Compound  Symmetry  System  Theory  Result
CdRuP2  R3m  -  PET-OMat-S (machine-learned potential)  atomic volume 21 Å³ per atom
Ti3NbO8  C222, no. 21  (001) biaxial strain, ε = -1%  GGA-PBE  magnetization M 0.0 Bohr magnetons per atom
WMoSe4  P-3m1  +4.5% biaxial strain in the (0001) plane  PET-OMAD-S+D3(BJ) (machine-learned potential)  energy relative to the unstrained structure 53.57 meV per atom; mean in-plane stress σ∥ (positive = tensile) 9.493 GPa
NiS (nickel sulphide)  Fm-3m, no. 225  ε_[111] = +4.5%, uniaxial  PET-OMat-S (machine-learned potential)  energy relative to the unstrained structure 5.026 meV per atom; uniaxial stress σ (positive in tension) 2.970 GPa